Crystal & Theory & Specific interfacial energy [J m-2] \\
\hline
Sc$_{3}$Si$_{5}$/InAs (100) contact & r2SCAN meta-GGA & 0.13 \\
Li/GaSb (110) contact & r2SCAN meta-GGA & -2.49 \\
Re on GaN(10-10) & r2SCAN meta-GGA & 2.55 \\
Ni3Si on InAlAs2(001) & r2SCAN meta-GGA & 1.48 \\
ZrPd$_{3}$/β-Ga$_{2}$O$_{3}$ (100) contact & r2SCAN meta-GGA & -0.16 \\
Re on Ga2AsSb(110) & r2SCAN meta-GGA & 1.36 \\
ZrPt$_{3}$/AlGaN$_{2}$ (000$\bar{1}$) contact & r2SCAN meta-GGA & 1.72 \\
Ag/6H-SiC (000$\bar{1}$) contact & r2SCAN meta-GGA & 2.11 \\
HfW$_{2}$/3C-SiC (110) contact & r2SCAN meta-GGA & 1.82 \\
VNi$_{2}$Ga/SiGe (100) contact & r2SCAN meta-GGA & 0.45 \\
TiNi$_{2}$Ga/AlGaAs$_{2}$ (001) contact & r2SCAN meta-GGA & 0.91 \\
Cr$_{3}$Ga/InAs (110) contact & r2SCAN meta-GGA & 1.44 \\